{"compound": "a-In–Ga–Zn–O with cation ratio In:Ga:Zn = 1:1:4", "system": "O atom (bonded to 2 Ga and 2 Zn; 2.52 Å from the defect) at an O vacancy holding two H (charge 0; as two H on metals; the missing O was bonded to 2 Ga and 1 Zn; nearest metals Zn at 1.9 Å, Ga at 1.9 Å, Ga at 2.1 Å, Ga at 3.0 Å and Ga at 3.1 Å)", "method": "LAK on r²SCAN geometries", "remark": "such values missed their lab check; a learned potential made the glass; includes a lasting rearrangement of the glass; the sign means little, as η is near 1", "¹⁷O QCC (C_Q) [MHz]": -2.20}
{"compound": "CH3Br(ads) → CH3(ads) + Br(ads) on Si-terminated NbSi2(10-12)", "method": "r²SCAN+rVV10//rev-vdW-DF2", "remark": "not checked against measurements", "surface reaction energy ΔE, each adsorbate in its own cell [eV]": -2.14}
{"compound": "Ce-doped antipolar orthorhombic Pbca ZrO2 with 6.25% of the cation sites occupied by Ce", "system": "lattice-matched to the polar phase's (111) plane under -1% biaxial strain, own minimum-energy orientation, cation disorder from a single Zr30Ce2O64 SQS", "method": "DFT-r2SCAN", "remark": "not checked against measurements", "total energy difference with respect to the Pca2_1 ferroelectric film [meV per formula unit]": -7.1}
{"compound": "α-cristobalite SiO2(101) surface with 4.9 single silanol groups per nm²", "system": "band of the C-H stretch of CH bonded to two C and Hf (8 modes per cell) at the reacting site after the step O-H* + Hf(MeCp)2Me(OMe) → O-Hf(MeCp)2(OMe)* + CH4, 1.6 nm² surface cell", "method": "DFT-PBEsol", "remark": "the product may have lower forms", "mean length of the bonds involved in the stretch [Å]": 1.092}
{"compound": "Ta(NMe2)5 adsorbed on bare Si(100), with buckled dimers (p(2×2))", "system": "coverage 0.85 per nm², reacted: split into TaC6H18N3 (on Si) and 2 × C2H6N (on Si), 2 Ta-N bonds opened", "method": "ωB97M-V//r²SCAN+rVV10", "remark": "the same calculation in r2SCAN+rVV10 missed its lab check; other products may be lower", "adsorption energy of the reacted state relative to the gas-phase molecule (negative if exothermic) [eV]": -4.10}
{"compound": "α-Al2O3", "system": "platinum at an interstitial site, lowest-energy structure taken separately for each charge", "method": "DD-r²SCAN", "remark": "not checked against measurements", "min eig(Pij), elastic dipole tensor, q = +2, EF − E_VBM = 0 (positive for expansion) [eV]": 18.7, "P2 (principal elastic dipole components ordered P1 ≤ P2 ≤ P3, positive = expansive), q = +2, EF = E_VBM [eV]": 24.0, "largest principal elastic dipole component, q = +2, Fermi level referenced to and set at the VBM (positive sign for lattice dilation) [eV]": 60.2}
{"compound": "the gas-phase dissociation IrOI⁺ → IrI⁺ + O", "method": "ωB97M-V//ωB97X-D3(BJ)", "remark": "not checked against measurements; a ground state's spin is unsure; spin-contaminated", "fragmentation energy at 0 K [eV]": 3.89}
{"compound": "surface reaction C2H2* → CHC* + H* on the Si-terminated PtSi(011) surface (axes b < a < c)", "method": "rev-vdW-DF2", "stretched C-H bond length in the TS geometry (bond breaking) [Å]": 1.37, "rigid-slab imaginary frequency at the first-order saddle point, given as a positive number [cm-1]": 915, "Bader charge on the adsorbate in the transition state (net) [e]": -0.65, "ZPE correction to Ea,fwd [eV]": -0.22}